[DFT (r2SCAN)] Si dangling bond (backed by two Ge and one O) with added Br near the interface of HfO2/SiO2 on Si0.75Ge0.25(001) strained to Si, d = 0.4 Å from interface 4 into Si0.75Ge0.25, lower Si0.75Ge0.25(001)/SiO2 interface (remark: one site in one model; shallow levels aren't counted; a lower structure may be missing): stable charge state across the Si0.75Ge0.25 band gap = 0.00 e
[DFT (r2SCAN)] near-interface V_O, SiO2 on Si-strained Si0.75Ge0.25(001), 2-coordinated site (all Si) in amorphous SiO2, 0.7 Å away from interface 2 (remark: one site in one model; shallow levels aren't counted): stable charge state across the Si0.75Ge0.25 band gap = 0.00 e